Relaxed structures from a DFT study of randomly placed W atoms on Al sites in Al3Sc (Pm-3m); 2.9 per 100 lattice sites, or 4% of the Al sites

They can include metastable forms, forms that only their symmetry keeps from distorting, and reference structures, such as a clean host or a free molecule. Many lattices were held, and may come from another functional. Learned potentials proposed many of the starting structures, and made any amorphous part.

A periodic cell (150 Al, 52 Sc and 6 W atoms), relaxed in PBEsol with the lattice free:
208
Lattice="-0.0082 8.1529 -12.2506 0.0051 12.2424 8.1759 16.2511 -0.0003 0.0106" pbc="T T T"
Al 10.143 8.149 -10.202
Al 2.03 8.175 -10.208
Al 6.088 8.155 -10.203
Al 14.211 8.167 -10.205
Al -0.007 10.192 -10.211
Al 4.057 10.199 -10.207
Al 8.116 10.196 -10.203
Al 12.178 10.189 -10.2
Al 2.04 6.118 -8.172
Al 6.093 6.115 -8.155
Al 10.143 6.118 -8.163
Al 14.215 6.114 -8.176
Sc 12.177 8.147 -8.17
Sc 0.002 8.161 -8.171
Sc 4.061 8.156 -8.164
Sc 8.113 8.158 -8.162
Al 2.03 10.203 -8.16
Al 6.085 10.201 -8.157
Al 10.144 10.194 -8.162
Al 14.211 10.187 -8.164
Sc -0.005 12.231 -8.175
Sc 4.055 12.244 -8.166
Sc 8.111 12.245 -8.164
Sc 12.18 12.239 -8.159
Al 2.02 14.274 -8.159
Al 10.146 14.276 -8.152
Al 6.07 14.283 -8.142
Al 14.219 14.251 -8.146
Al 14.216 16.381 -6.172
Al 6.097 4.076 -6.114
Al 10.152 4.087 -6.119
Al 14.221 4.095 -6.13
Al -0.005 6.118 -6.136
Al 4.069 6.12 -6.118
Al 8.116 6.12 -6.12
Al 12.184 6.113 -6.132
Al 2.033 8.149 -6.125
Al 14.211 8.147 -6.127
Al 6.091 8.156 -6.118
Al 10.148 8.159 -6.125
Al 0.002 10.189 -6.141
Al 4.04 10.204 -6.115
Al 8.123 10.201 -6.115
Al 12.179 10.193 -6.124
Al 10.15 12.237 -6.118
Al 14.216 12.25 -6.121
Al 2.022 12.298 -6.065
Al 6.075 12.253 -6.11
Al 0.061 14.279 -6.068
Al 8.12 14.275 -6.109
Al 12.21 14.284 -6.105
Al 2.016 16.254 -6.057
Al 6.075 16.297 -6.104
Al 10.158 16.325 -6.108
Al 3.975 14.27 -6.04
Sc -0.001 4.085 -4.082
Sc 4.062 4.08 -4.082
Sc 8.126 4.081 -4.073
Sc 12.185 4.08 -4.083
Al 2.03 6.125 -4.082
Al 6.096 6.124 -4.077
Al 10.156 6.127 -4.077
Al 14.216 6.12 -4.081
Sc 4.061 8.162 -4.07
Sc 8.13 8.168 -4.07
Sc 12.191 8.154 -4.094
Sc 16.235 8.156 -4.091
Al 2.014 10.163 -4.073
Al 6.092 10.202 -4.062
Al 10.177 10.198 -4.078
Al 14.195 10.186 -4.059
Sc 4.058 12.201 -4.054
Sc 8.13 12.227 -4.069
Sc 12.186 12.237 -4.096
Sc 16.21 12.162 -4.099
Al 6.09 14.267 -4.063
Al 10.156 14.266 -4.068
Sc 4.059 16.331 -4.052
Sc 8.128 16.306 -4.065
Sc 12.179 16.316 -4.075
Sc 16.232 16.39 -4.084
Al 6.089 18.349 -4.072
Al 2.03 18.388 -4.07
Al 10.158 18.354 -4.076
Al 14.204 18.366 -4.061
Al 14.254 14.267 -3.984
W 1.914 14.251 -3.947
W 0.107 14.282 -2.174
Al 12.189 6.118 -2.052
Al 3.989 14.261 -2.07
Al 12.179 14.28 -2.059
Al 2.008 16.26 -2.06
Al 4.065 2.04 -2.037
Al 8.123 2.037 -2.034
Al 12.204 2.029 -2.034
Al 16.232 2.034 -2.029
Al 2.031 4.068 -2.043
Al 6.094 4.08 -2.038
Al 10.157 4.068 -2.039
Al 14.216 4.068 -2.04
Al 4.044 6.132 -2.038
Al 8.146 6.135 -2.035
Al 16.247 6.118 -2.05
Al 1.988 8.245 -1.989
Al 6.095 8.198 -2.028
Al 10.201 8.269 -1.983
Al 14.217 8.254 -1.987
Al 3.926 10.207 -1.964
Al 8.247 10.2 -1.966
Al 10.198 12.136 -1.983
Al 1.958 12.214 -2.009
Al 6.087 12.213 -2.024
Al 14.271 12.2 -1.993
Al 8.152 14.259 -2.032
Al 6.087 16.288 -2.022
Al 10.153 16.321 -2.029
Al 14.269 16.275 -2.044
Al 0.011 18.39 -2.034
Al 4.049 18.353 -2.022
Al 8.124 18.353 -2.026
Al 12.185 18.351 -2.035
Al 12.239 10.212 -1.93
Al 16.214 10.175 -1.916
Al 1.993 14.308 -0.064
Al 14.284 14.334 -0.099
Sc 4.067 0.005 0.006
Sc 8.125 -0.001 0.006
Sc 16.246 0.006 0.004
Al 2.036 2.041 0.003
Al 6.096 2.043 0.005
Al 10.152 2.033 0.01
Al 14.216 2.026 0.002
Sc 4.067 4.084 0.005
Sc 8.124 4.083 0.007
Sc 12.185 4.066 0.006
Sc 16.249 4.067 0.008
Al 2.031 6.097 0.002
Al 6.094 6.137 0.006
Al 10.158 6.097 0.007
Al 14.216 6.067 0.003
Sc 12.209 8.088 0.012
Sc 16.226 8.08 0.018
Sc 4.048 8.157 0.006
Sc 8.147 8.153 0.01
W 1.943 10.199 0.005
Al 6.099 10.196 0.016
W 10.25 10.2 0.023
Sc 4.059 12.24 0.023
Sc 8.142 12.246 0.015
Sc 12.223 12.313 0.014
Sc 16.245 12.296 0.015
Al 6.093 14.259 0.018
Al 10.161 14.3 0.008
Sc 4.081 16.318 0.028
Sc 8.119 16.312 0.016
Sc 12.185 16.319 0.005
Sc 0.018 16.351 0.008
W 14.223 10.198 0.12
Al 2.034 4.073 2.046
Al 6.093 4.097 2.045
Al 2.004 8.258 2.006
Al 10.188 8.254 2.009
Al 3.957 10.197 1.997
Al 8.233 10.197 2.001
Al 12.2 10.199 2.029
Al 16.245 10.197 2.029
Al 2.012 12.148 2.002
Al 10.189 12.143 2.009
Al 2.04 16.319 2.049
Al 10.154 4.073 2.052
Al 14.218 4.05 2.052
Al 4.052 6.134 2.053
Al 8.137 6.136 2.054
Al 12.202 6.11 2.066
Al 16.24 6.11 2.07
Al 6.094 8.198 2.054
Al 14.221 8.219 2.07
Al 6.103 12.194 2.06
Al 14.222 12.186 2.064
Al 4.047 14.265 2.054
Al 8.141 14.266 2.061
Al 12.214 14.29 2.058
Al 16.248 14.296 2.071
W 14.221 10.201 3.971
Sc 0.012 8.138 4.091
Sc 12.182 8.132 4.107
Sc 4.056 8.163 4.1
Sc 8.124 8.163 4.1
Al 2.037 10.191 4.115
Al 6.095 10.194 4.084
Al 10.158 10.198 4.113
Sc 4.063 12.228 4.097
Sc 8.133 12.23 4.103
Sc 0.019 12.262 4.1
Sc 12.176 12.269 4.099
Al 2.038 14.282 4.101
Al 6.097 14.275 4.099
Al 10.157 14.279 4.097
Al 14.225 14.299 4.104
Al 4.064 10.193 6.143
Al 8.119 10.195 6.144
Al 12.284 10.201 6.071
Al 16.167 10.206 6.071
Al 2.029 12.236 6.139
Al 6.096 12.24 6.142
Al 10.168 12.223 6.142
Al 14.218 12.157 6.071
Sc 12.19 12.24 8.183

A periodic cell (150 Al, 52 Sc and 6 W atoms), relaxed in PBEsol with the lattice free:
208
Lattice="-12.209 -8.181 -4.0717 -8.1349 4.09 12.2027 -4.0662 12.2604 -8.1312" pbc="T T T"
Al -14.24 4.062 -10.174
Al -12.117 6.164 -10.173
Sc -16.249 4.084 -8.155
Al -10.17 6.173 -8.224
Sc -12.197 4.073 -8.143
Al -14.234 6.123 -8.144
Sc -12.217 8.165 -8.124
Sc -8.134 8.177 -8.118
Al -6.118 10.223 -8.15
Sc -4.078 12.252 -8.126
Al -14.246 -2.003 -8.049
Al -14.248 1.979 -8.038
Al -12.301 -2.004 -6.1
W -14.26 -0.006 -6.103
Al -10.16 -0.004 -6.106
Al -16.27 2.034 -6.105
Al -12.284 1.989 -6.101
W -18.285 4.072 -6.1
Al -14.22 4.094 -6.108
Al -10.175 4.083 -6.113
Al -20.233 6.068 -6.104
Al -16.369 6.086 -6.085
Al -12.176 6.122 -6.113
Al -8.161 6.124 -6.108
Al -14.243 8.148 -6.103
Al -10.178 8.176 -6.09
Al -6.11 8.178 -6.094
Al -8.13 10.219 -6.097
Al -4.063 10.215 -6.092
Al -6.103 12.264 -6.099
Al -14.243 -2.005 -4.15
Al -14.242 1.986 -4.166
Sc -12.205 -4.109 -4.068
Al -10.172 -2.047 -4.08
Sc -12.19 -0.008 -4.056
Sc -8.142 0.006 -4.07
Al -10.183 2.046 -4.092
Al -6.11 2.041 -4.062
Al -18.287 2.097 -4.15
Sc -16.245 4.088 -4.058
Sc -12.197 4.093 -4.071
Sc -8.141 4.082 -4.073
Sc -4.075 4.077 -4.074
Al -18.357 6.061 -4.068
Al -14.235 6.134 -4.084
Al -10.17 6.13 -4.056
Al -6.101 6.119 -4.056
Sc -16.26 8.17 -4.056
Sc -12.199 8.17 -4.065
Sc -8.141 8.166 -4.064
Sc -4.082 8.163 -4.081
Al -10.171 10.21 -4.053
Sc -8.15 12.256 -4.074
Sc -16.289 -0.015 -4.049
Al -6.086 10.265 -3.972
Al -12.228 -6.137 -2.031
Al -14.244 -4.099 -2.034
Al -10.181 -4.087 -2.033
Al -16.266 -2.062 -2.042
Al -12.213 -2.061 -2.042
Al -8.07 -2.094 -2.029
Al -14.241 -0.001 -2.024
Al -10.167 -0.01 -2.049
Al -6.109 0.015 -2.03
Al -16.266 2.04 -2.042
Al -12.216 2.043 -2.033
Al -4.074 2.041 -2.032
Al -8.158 2.051 -2.025
Al -14.228 4.076 -2.049
Al -10.169 4.09 -2.03
Al -6.098 4.091 -2.03
Al -2.036 4.066 -2.032
Al -18.351 4.178 -2.029
W -20.329 6.129 -2.03
Al -16.247 6.132 -2.032
Al -12.213 6.143 -2.027
Al -8.145 6.131 -2.033
Al -3.99 6.169 -2.028
Al -18.341 8.064 -2.049
Al -14.232 8.178 -2.033
Al -10.163 8.183 -2.028
Al -6.109 8.158 -2.032
Al -16.286 10.197 -2.031
Al -12.225 10.222 -2.041
Al -8.052 10.261 -2.033
Al -10.185 12.282 -2.024
Al -6.116 -2.093 -0.077
Al -22.332 6.119 -0.091
Al -18.344 6.124 -0.058
Sc -16.276 -4.087 0.002
Sc -12.202 -4.095 -0.014
Al -14.233 -2.059 0.014
Sc -16.274 -0.01 -0.007
Sc -12.218 -0.012 -0.02
Sc -8.134 0.012 -0.008
Sc -4.076 0.006 0.007
Al -18.293 2.043 0.009
Al -6.118 2.049 0.021
Al -2.039 2.042 0
Sc -20.34 4.067 0.014
Sc -16.266 4.075 -0.016
Sc -12.187 4.094 -0.016
Sc -8.135 4.1 0.002
Sc -4.072 4.071 0.013
Al -10.179 6.145 0.014
Al -6.092 6.124 -0.006
Sc -20.331 8.165 0.016
Sc -16.261 8.169 -0.007
Sc -12.202 8.201 -0.001
Sc -8.133 8.169 0.003
Al -14.247 10.219 0.019
Al -10.162 10.231 0
Sc -12.218 12.271 0
Sc -8.131 12.254 0
Al -14.238 -6.189 0.072
Al -10.165 -1.994 0.07
Al -10.185 1.998 0.095
Al -14.225 2.086 0.096
Al -14.228 6.082 0.081
Al -18.3 10.256 0.066
Al -10.111 14.313 0.079
Al -14.222 -4.086 2.038
Al -16.287 -2.051 2.032
Al -12.12 -2.005 2.03
Al -8.219 -1.99 2.025
Al -18.304 0 2.033
Al -14.25 -0.022 2.034
W -10.185 0.009 2.031
Al -6.096 -0.004 2.031
Al -20.364 2.035 2.043
Al -12.203 2.04 2.033
Al -8.216 2.007 2.038
Al -4.05 2.047 2.05
Al -16.193 2.08 2.032
Al -22.387 4.096 2.016
Al -18.312 4.092 2.029
W -14.217 4.08 2.033
Al -10.16 4.107 2.038
Al -6.11 4.083 2.04
Al -16.178 6.08 2.03
Al -12.285 6.094 2.033
Al -8.128 6.134 2.038
Al -18.289 8.128 2.023
Al -14.242 8.2 2.036
Al -10.171 8.176 2.034
Al -6.102 8.17 2.031
Al -12.192 10.24 2.034
Al -8.11 10.209 2.028
Al -16.356 10.264 2.032
Al -14.237 12.266 2.038
Al -10.116 12.354 2.033
Al -12.214 14.307 2.036
Al -20.363 6.122 2.052
Al -10.169 -1.993 3.978
Al -10.183 1.997 3.978
Al -14.23 2.091 3.968
Al -14.234 6.082 3.98
Al -10.17 10.237 4.046
Sc -16.268 -4.079 4.054
Al -18.316 -2.066 4.081
Al -14.227 -2.061 4.062
Sc -20.339 -0.016 4.067
Sc -16.28 -0.014 4.07
Sc -12.224 -0.01 4.081
Sc -8.128 0.007 4.076
Al -18.306 2.03 4.067
Al -6.102 2.052 4.065
Sc -20.337 4.081 4.057
Sc -16.276 4.081 4.077
Sc -12.194 4.097 4.082
Sc -8.136 4.095 4.078
Al -18.307 6.13 4.079
Al -10.176 6.149 4.059
Al -6.101 6.133 4.071
Sc -16.276 8.167 4.067
Sc -12.2 8.2 4.068
Sc -8.133 8.182 4.071
Al -14.252 10.219 4.058
Sc -12.217 12.264 4.072
Al -18.264 -4.181 6.095
Al -20.341 -2.064 6.099
Al -16.263 -2.048 6.108
Al -18.315 0.002 6.099
Al -14.245 0.011 6.088
Al -10.179 -0.001 6.106
Al -16.238 2.045 6.098
Al -12.227 2.05 6.094
Al -8.16 2.048 6.101
Al -14.239 4.085 6.115
Al -10.176 4.091 6.097
Al -6.1 4.068 6.113
Al -16.253 6.133 6.09
Al -12.223 6.143 6.089
Al -8.13 6.133 6.103
Al -14.241 8.17 6.093
Al -10.167 8.185 6.108
Al -12.19 10.218 6.108
Al -18.304 -2.069 8.136
Sc -16.294 0.002 8.116
Sc -12.201 -0.001 8.112
Sc -12.211 4.101 8.127
Sc -8.149 4.083 8.132
Al -10.173 6.134 8.129
Al -14.247 1.996 8.222
Al -10.191 2.049 8.153
W -14.246 -0.006 10.162
Al -12.298 1.999 10.17
Al -10.186 4.079 10.168

A periodic cell (150 Al, 52 Sc and 6 W atoms), relaxed in PBEsol with the lattice free:
208
Lattice="-4.0855 12.1957 -0.0012 0.0007 0.0018 -16.288 -16.3465 -4.0667 0.0011" pbc="T T T"
Sc -8.162 -0.071 -16.282
Sc -12.286 0.016 -16.28
Al -10.231 6.091 -16.282
Al -6.106 6.095 -16.284
Sc -16.358 8.123 -16.278
Sc -12.25 8.117 -16.286
Sc -8.164 8.132 -16.282
Al -10.181 10.165 -16.284
Al -6.119 10.157 -16.285
Al -16.32 -2.024 -14.263
Al -12.276 -2.019 -14.251
Al -10.187 0.1 -14.29
Al -6.15 0.096 -14.283
W -8.158 2.031 -14.328
Al -4.07 2.036 -14.269
Al -10.191 3.95 -14.284
Al -18.386 4.031 -14.267
Al -6.163 3.969 -14.281
Al -2.032 4.105 -14.263
Al -16.336 6.089 -14.262
Al -12.272 6.077 -14.259
Al -4.087 6.095 -14.258
Al -18.395 8.139 -14.266
Al -14.302 8.139 -14.265
Al -10.21 8.125 -14.253
Al -12.266 10.136 -14.257
Al -4.081 10.161 -14.252
Al -2.028 0 -14.247
Al -14.325 0.09 -14.218
Al -16.268 2.035 -14.183
Al -12.38 2.041 -14.223
Al -14.317 3.973 -14.21
Al -8.178 6.115 -14.246
Al -6.127 8.142 -14.246
Al -8.171 10.17 -14.248
Al -10.221 -2.022 -12.251
Sc -8.169 -0.007 -12.251
Al -10.152 2.027 -12.331
Al -6.178 2.034 -12.327
Sc -16.335 -4.064 -12.213
Al -14.295 -2.037 -12.2
Sc -16.359 -0.02 -12.206
Sc -12.255 0.004 -12.242
Sc -4.078 0.004 -12.221
W -14.326 2.028 -12.198
Al -2.037 2.035 -12.219
Sc -16.36 4.088 -12.207
Sc -12.258 4.063 -12.228
Sc -8.172 4.065 -12.23
Sc -4.077 4.065 -12.226
Al -18.387 6.097 -12.222
Al -14.309 6.115 -12.211
Al -10.223 6.085 -12.238
Al -6.127 6.088 -12.239
Al -2.045 6.101 -12.206
Sc -16.348 8.139 -12.233
Sc -12.26 8.12 -12.235
Sc -8.175 8.14 -12.213
Sc -4.081 8.124 -12.219
Al -10.215 10.171 -12.235
Al -6.121 10.164 -12.214
Al -16.332 -2.025 -10.165
Al -6.139 0.004 -10.206
Al -2.036 0.008 -10.176
Al -14.296 0.074 -10.221
Al -16.261 2.033 -10.212
Al -12.329 2.026 -10.241
Al -8.185 2.021 -10.192
Al -4.092 2.034 -10.192
Al -14.302 3.974 -10.217
Al -10.229 4.032 -10.192
Al -6.131 4.047 -10.201
Al -18.379 4.054 -10.168
Al -2.034 4.074 -10.169
Al -16.316 6.103 -10.176
Al -12.289 6.094 -10.181
Al -8.178 6.088 -10.192
Al -4.091 6.095 -10.182
Al -18.375 8.141 -10.183
Al -10.228 8.144 -10.191
Al -6.127 8.125 -10.183
Al -8.166 10.165 -10.182
Al -4.08 10.165 -10.179
Al -12.184 -2.02 -10.131
Al -8.262 -2.026 -10.147
Al -10.225 -0.051 -10.147
Al -14.305 8.228 -10.139
Al -14.306 -2.02 -8.154
Al -18.383 2.032 -8.151
Sc -8.177 4.06 -8.151
Sc -8.175 8.129 -8.152
Sc -16.336 -4.061 -8.139
W -10.21 -2.022 -8.147
Sc -16.347 -0.002 -8.122
Sc -12.26 0.022 -8.132
Sc -8.159 0.012 -8.146
Sc -4.091 0.005 -8.15
Al -14.3 2.031 -8.124
Al -10.213 2.038 -8.144
Al -6.137 2.033 -8.148
Al -2.048 2.034 -8.136
Sc -16.347 4.067 -8.124
Sc -12.252 4.059 -8.128
Sc -4.093 4.064 -8.144
Al -18.385 6.1 -8.135
Al -14.298 6.085 -8.149
Al -10.218 6.096 -8.143
Al -6.132 6.092 -8.144
Sc -16.353 8.125 -8.143
Sc -12.245 8.117 -8.143
Sc -4.083 8.126 -8.141
Al -10.208 10.166 -8.144
Al -6.128 10.163 -8.145
Al -12.163 -2.028 -6.165
Al -16.352 -2.035 -6.103
Al -8.257 -2.031 -6.141
Al -10.206 -0.085 -6.129
Al -14.288 -0.018 -6.085
Al -6.137 0.004 -6.09
Al -2.047 0.001 -6.113
Al -16.345 2.031 -6.111
Al -12.238 2.024 -6.082
Al -8.189 2.022 -6.103
Al -4.1 2.03 -6.101
Al -14.292 4.046 -6.094
Al -6.139 4.044 -6.095
Al -18.397 4.052 -6.094
Al -10.209 4.056 -6.088
Al -2.058 4.078 -6.099
Al -16.327 6.113 -6.096
Al -12.265 6.107 -6.099
Al -8.179 6.09 -6.103
Al -4.085 6.094 -6.101
Al -10.221 8.142 -6.104
Al -6.134 8.129 -6.113
Al -18.381 8.166 -6.092
Al -14.296 8.237 -6.141
Al -8.166 10.164 -6.115
Al -4.087 10.165 -6.11
Sc -16.356 -0.023 -4.097
Sc -12.246 0.011 -4.066
Sc -4.086 0.004 -4.067
Al -2.053 2.038 -4.061
Sc -16.343 4.087 -4.092
Sc -12.25 4.067 -4.064
Sc -8.172 4.062 -4.057
Sc -4.103 4.057 -4.07
Al -10.21 6.09 -4.056
Al -6.132 6.089 -4.056
Sc -16.344 8.138 -4.067
Sc -12.244 8.125 -4.06
Sc -8.173 8.141 -4.078
Sc -4.1 8.132 -4.074
Al -10.21 10.167 -4.058
Al -6.132 10.163 -4.08
Sc -4.092 12.193 -4.077
Al -14.246 -2.02 -3.974
Sc -8.159 -0.013 -4.042
Al -18.345 2.031 -3.991
Al -14.349 2.026 -3.988
Al -10.154 2.021 -3.954
Al -6.187 2.026 -3.959
Al -18.401 6.102 -4.044
Al -14.292 6.111 -4.048
Al -10.261 -2.023 -3.944
W -16.348 2.023 -2.058
Al -16.363 -2.047 -2.044
W -12.27 -2.008 -2.02
Al -14.323 0.003 -2.044
Al -10.219 0.005 -2.005
Al -2.037 -0.01 -2.042
Al -6.154 0.092 -2
W -8.178 2.014 -1.961
Al -4.07 2.038 -2.021
Al -12.258 2.054 -2.023
Al -18.345 3.968 -2.048
Al -14.354 3.993 -2.049
Al -10.178 3.987 -2.01
Al -6.167 3.959 -2.009
Al -1.999 4.15 -2.047
Al -16.352 6.103 -2.04
Al -12.258 6.091 -2.036
Al -8.178 6.121 -2.041
Al -4.101 6.092 -2.041
Al -10.206 8.123 -2.033
Al -6.128 8.141 -2.039
Al -18.352 8.219 -2.036
Al -14.349 8.213 -2.024
Al -12.236 10.131 -2.03
Al -8.171 10.169 -2.037
Al -4.075 10.16 -2.042
Al -14.274 -2.024 -0.094
Al -10.28 -2.033 -0.076
Al -18.327 2.035 -0.094
Al -14.369 2.031 -0.106
Sc -16.358 -0.003 0
Sc -4.045 -0.005 0.001
Al -10.14 2.025 -0.009
Al -6.204 2.028 -0.007
Al -2.037 2.042 -0.015
Sc -16.349 4.07 -0.004
Sc -12.288 4.073 -0.007
Sc -8.173 4.126 -0.002
Sc -4.06 4.077 0.001
Al -18.403 6.094 -0.031
Al -14.305 6.096 -0.023
Sc -4.086 8.125 -0.003
Sc -4.091 12.188 -0.004
